* Mg4In3 intermetallic [P63/m], Pb_Mg center (next to 9 In and 3 Mg), on 1 of 16 sublattice sites: r²SCAN+SOC density of electronic states g(E) within roughly 0.4 eV on either side of the Fermi level 0.410 states/eV per atom
* SnSe (tin selenide) [I4/m], (110) facet, 12.1 Å thick film: DFT (r2SCAN) surface energy 0.1 J m-2
* NaLiBe2As2 (sodium lithium beryllium arsenide) [P-3m1], (11-20) facet, 7.6 Å thick film: hybrid DFT (HSE06) surface energy 0.6 J m-2
* YMoO3 (yttrium molybdenum oxide) [Pnma], (100) facet, 11.8 Å thick film: DFT (PBEsol) (remark: not the ground state; doubtful: the cells may be in different spin or electronic states, so their differences needn't come from the stated change) density of electronic states g(E) within roughly 0.2 eV on either side of the Fermi level 0.519 states/eV per atom, max. atomic spin moment m_s 0.000 μB
* SrZrO3 (strontium zirconium oxide) [C2/c], (001) facet, 11.1 Å thick film: optB86b-vdW ionization potential (IP) 5.5 eV
* Rb2NaMnH6 (rubidium sodium manganese hydride) [P-3m1], (11-20) facet, 8.9 Å thick film: hybrid DFT (HSE06) film thickness t from the outermost nuclear positions 8.131 Å, smallest interatomic separation 1.664 Å
* SiC [P3m1], W_Si center (site 1 of 5), on 1 of 20 sublattice sites: hybrid DFT (HSE06) (remark: doubtful: it includes the strain energy of another functional's geometry) energy of substitution 4.9 eV
* MnFe4Co2 intermetallic [Fmm2], Ga_Co center (site 2 of 2), 12.5% Ga doping: DFT (r2SCAN) lattice parameter along the a axis 2.900 Å, lattice parameter b 4.054 Å, unit-cell edge length c 28.57 Å, average bond length at the dopant site (8 nearest neighbors) 2.508 Å, volume change per atom 5.839 %
* BaGeP2 [I-42d], (110) facet, 15.2 Å thick film: hybrid DFT (HSE06) surface energy 0.5 J m-2
* Hf2AlN (hafnium aluminum nitride) [R-3m], (11-20) facet, 7.9 Å thick film: SOGGA workfunction 3.4 eV
* Ba4SbTe2Br [I4/mmm], (100) surface, 13.8 Å film: DFT (r2SCAN) ionization potential (IP) 3.4 eV
* Zr4Bi3 intermetallic [I-43d], neutral V_Zr center, supercell size: 28 atoms: DFT (r2SCAN) density of electronic states g(E) within roughly 0.4 eV on either side of the Fermi level 0.742 states/eV per atom
* MgYAl4 intermetallic [Immm], (100) facet, 11.2 Å thick film: r²SCAN+rVV10 density of electronic states g(E) within roughly 0.2 eV on either side of the Fermi level 0.470 states/eV per atom
* Fe7Ni3 [C2/m]: hybrid DFT (HSE06) (remark: doubtful: it includes the strain energy of another functional's geometry) heat of formation 0.0 eV atom⁻¹
* NiGaO3 (nickel gallium oxide), (001) slab, thickness ≈ 9 Å, indexed as {0001} in the underlying hexagonal cell, In substituted for the outermost Ga: hybrid DFT (HSE06) electron affinity (EA) 3.3 eV
* Ti2CAs [R-3m]: DFT (r2SCAN) lattice parameter along the a axis 3.239 Å, unit-cell edge length c 17.69 Å, mass density 5.661 g/cc, nearest-neighbor distance averaged over all atoms 2.291 Å, smallest interatomic separation 2.184 Å
* LaPdPb intermetallic [P31m], In_Pb center, on 1 of 9 sublattice sites: DFT (r2SCAN) energy of substitution -0.2 eV
* spinel Ni2GeO4, As_Ge center, on 1 of 4 sublattice sites: TASK total spin moment m_s of the cell 15 μB, max. atomic spin moment m_s 1.650 μB
* MgIn2VO6 (magnesium indium vanadium oxide) [R3], neutral Mg_In center (site 2 of 2), supercell size: 40 atoms: DFT (PBEsol) density of electronic states g(E) within roughly 0.4 eV on either side of the Fermi level 0.326 states/eV per atom, spin polarisation of the electronic states near the Fermi level 89.94 %, total spin moment m_s of the cell 3 μB, max. atomic spin moment m_s 0.727 μB
* La4CuZn intermetallic [P4/mmm], Ni_Cu center, on 1 of 4 sublattice sites: MACE-MPA-0 (machine-learned potential) energy of substitution -0.1 eV
* LaRu2Ga3 intermetallic [P6/mmm], Si_Ga center, on 1 of 18 sublattice sites: PET-MAD-S 1.6 (machine-learned potential) energy of substitution -0.3 eV
* Ca3N2 [P-3m1], (10-11) surface, 8.9 Å film: hybrid DFT (HSE06) computed band gap 1.5 eV [measured: bulk Ca3N2 (α, anti-bixbyite, Ia-3): band gap = 1.55 eV]
* Hf2SnS5Te [P3m1]: mBEEF density of electronic states g(E) within roughly 0.4 eV on either side of the Fermi level 0.136 states/eV per atom
* SiSn [I213]: DFT (PBEsol) V/N 23 Å^3/atom
* HfSn2Se6 (hafnium tin selenide) [R-3], ultrathin sheet, 2 layers thick: mBEEF ionization potential (IP) 6.6 eV
* Y5Sc4In4 intermetallic [I4/m], (101) facet, 8.8 Å thick film: DFT (r2SCAN) surface energy 1.2 J m-2
* KAg2AlF6 (potassium silver aluminum fluoride) [R-3], Ca_K center, on 1 of 4 sublattice sites: hybrid DFT (HSE06) (remark: doubtful: it includes the strain energy of another functional's geometry) energy of substitution -1.3 eV
* V3Se [Pm-3n]: hybrid DFT (HSE06) density of electronic states g(E) within roughly 0.4 eV on either side of the Fermi level 0.422 states/eV per atom
* BaMg6Au4 intermetallic [P-6m2]: DFT (PBEsol) V/N 21 Å^3/atom
* Hf5Se7Te3 [P3m1]: HISS density of electronic states g(E) within roughly 0.4 eV on either side of the Fermi level 0.132 states/eV per atom
* Ag3NbS4 [P-43m], Zn substituting for Ag, 1 in 12: DFT (r2SCAN) energy of substitution 0.0 eV
* Ca2TiNi3As4 (calcium titanium nickel arsenide) [C222], Si_As center (site 3 of 3), on 1 of 12 sublattice sites: HSEsol (remark: doubtful: the average over energy may be far from the value at the Fermi level itself, and can even change the other way) density of electronic states g(E) within roughly 0.4 eV on either side of the Fermi level 0.289 states/eV per atom